Calculated properties

Calculations on BaSr2CaSeS3 (Pm) with optB88-vdW yield an atomic volume of 29 Å3/atom. Calculations on trigonal HfSn3SSe7 (P3m1, No. 156) (+2.4% biaxial strain in the (0001) plane) with r²SCAN+D3(BJ) yield a strain energy of 12.11 meV per atom and an average in-plane stress (tensile positive) of 3.027 GPa. Calculations on orthorhombic BeZnTe2 (Pmn21, No. 31) (-1.2% uniaxial strain along [001]) with r²SCAN0 yield a calculated bandgap of 3.5 eV. Calculations on rhombohedral MgZn2S3 (R3m, No. 160) with PET-OMat-S+D3(BJ) (machine-learned potential) yield an atomic volume of 20 Å3/atom.